DFT results

In experiments on bulk BaAu5 (P6/mmm), the band gap is 0 eV (a metal, no gap). According to HISS, the (10-10) BaAu₅ surface [P6/mmm] (8.0 Å film) has a computed bandgap of 0.0 eV.

At the DFT-r2SCAN level, GaAl₃As₃Bi [R3m] shows a bulk modulus K of 65 GPa.